Simulation summary

We ran r2SCAN meta-GGA on the (11-20) surface of LaCuO3 (R-3c) (ending in 2 O over O, from the bulk band edges) and found that its EA is 5.7 eV.

When Sc$_{4}$AgAl$_{3}$(011) surface (No. 47) (outermost layer Sc (out of ScAg), subsurface ScAl) is calculated with r2SCAN meta-GGA, the workfunction is 3.3 eV.

We ran r2SCAN with HSE06 band edges on titanium-site silicon in Ti$_{2}$O(PO$_{4}$)$_{2}$ (No. 2) (Wyckoff 2i, x = 0.14, y = 0.38, z = 0.31, growth conditions giving the defect its lowest formation energy) and found that its defect formation energy with E$_{F}$ halfway between the VBM and CBM is 0.33 eV.

We ran r2SCAN with HSE06 band edges on a strontium-on-barium antisite in Ba$_{2}$SrSeO$_{6}$ (No. 225) (under the most favorable growth conditions for the defect) (remark: further charges may be stable) and found that its defect formation energy of the 0 charge state for E$_{F}$ at the valence band edge is 0.36 eV.

We ran r2SCAN with HSE06 band edges on a sulfur monovacancy in KAg$_{5}$S$_{3}$ (No. 190) (Wyck. 6h, x/a = 0.09, y/b = 0.87, z/c = 0.25) (remark: further charges may be stable) and found that its E$_{ZPL}$ (electron capture, initial charge +1) is 0.86 eV, its E$_{rel}$ (e⁻ capture at q = +1) is 0.27 eV, its mean energy of the phonons coupled to electron capture by a center of charge +1 is 17 meV, its lower-bound Huang-Rhys factor for capture of an electron by the defect with charge +1 is 16.0, its configuration-coordinate crossing-point barrier for electron capture by the +1 charge state is 0.32 eV and its luminescence peak if a centre of charge +1 captures an electron radiatively is 0.59 eV.

When Ti$_{2}$Rh(101) surface (No. 139) (outermost layer Ti, subsurface Rh) is calculated with r2SCAN meta-GGA, the surface energy is 2.5 J/m^2.

When phosphorus-site silicon in tetragonal CdP$_{2}$ (Wyckoff position 8b at (0.19, 0.71, 0.43), most favourable chemical potential limit for the defect) is calculated with r2SCAN with HSE06 band edges, the defect formation energy of the +1 charge state for E$_{F}$ at the valence band edge is 1.26 eV, the defect formation energy of the 0 charge state for E$_{F}$ at the valence band edge is 1.53 eV and the defect formation energy of the -1 charge state for E$_{F}$ at the valence band edge is 2.26 eV.

When a selenium-on-zinc antisite in Zn$_{5}$TeSe$_{4}$ (No. 119) (Wyckoff 4e, x = 0, y = 0, z = 0.19) is calculated with r2SCAN with HSE06 band edges, the unpaired-electron count n$_{unp}$ at a net charge of +2 is 0.00, the unpaired-electron count n$_{unp}$ at a net charge of +1 is 1, the unpaired-electron count n$_{unp}$ at a net charge of 0 is 0.00 and the unpaired-electron count n$_{unp}$ at a net charge of -2 is 0.00.

When an indium-on-bismuth antisite in Bi$_{3}$In$_{5}$S$_{12}$ (No. 12) (Wyckoff site 4i, x = 0.45, y = 0, z = 0.29) is calculated with r2SCAN with HSE06 band edges (remark: further charges may be stable), the PL band width W(300 K) for hole capture by the -2 state is 0.36 eV.

We ran r2SCAN with HSE06 band edges on Eu on La's site in La3AgO6 (P2/m) (site 2n at 0.39 0.5 0.23) (remark: further charges may be stable) and found that its unpaired-electron count n$_{unp}$ at a net charge of +1 is 5 and its unpaired-electron count n$_{unp}$ at a net charge of 0 is 6.

When phosphorus-site arsenic in AlSiP$_{3}$ (No. 62) (Wyckoff 4c, x = 0.11, y = 0.25, z = 0.09, in the chemical potential limit that most favors the defect) is calculated with r2SCAN with HSE06 band edges, the defect formation energy of the 0 charge state for E$_{F}$ at the valence band edge is 0.14 eV.

When hydrogen at an interstitial site in strontium vanadate fluorapatite (Sr$_{5}$V$_{3}$O$_{12}$F) (under the most favorable growth conditions for the defect) is calculated with r2SCAN with HSE06 band edges, the defect formation energy of the +1 charge state for E$_{F}$ at the valence band edge is -2.17 eV, the defect formation energy of the 0 charge state for E$_{F}$ at the valence band edge is 1.92 eV and the defect formation energy of the -1 charge state for E$_{F}$ at the valence band edge is 6.07 eV.